DFT results

When Sn3GeO8 (Immm) (-2.4% biaxial strain in the (001) plane, other dimensions held) is calculated with hybrid DFT (HSE06), the mean distance to the closest neighbouring atom is 1.922 angstrom, the shortest O–neighbor distance in the first coordination shell is 1.888 angstrom and the first-shell O bond distance (max.) is 2.064 angstrom.

We ran PBEsol+DMFT on ordered Ti0.8Zr0.2Fe (P4/mmm, no. 123) (at p = 6 GPa) and found that its calculated band gap Eg is 0.00 eV.

We ran HSE06+D3(BJ) on Hf2Sn3Te10 (P-3m1, no. 164) (biaxial ε∥ = +2%, (0001) plane) and found that its calculated band gap Eg is 0.00 eV.

When Pd6Cu (R-3) is calculated with GFN1-xTB (tight binding), the polycrystalline shear modulus in the Voigt-Reuss-Hill approximation is 15.58 GPa, the Young's modulus (Voigt–Reuss–Hill average) is 45.03 GPa, the elastic stiffness coefficient c11 is 171.9 GPa, the elastic stiffness coefficient c12 is 124.1 GPa, the elastic stiffness coefficient c13 is 117.9 GPa and the elastic stiffness coefficient c33 is 177.9 GPa.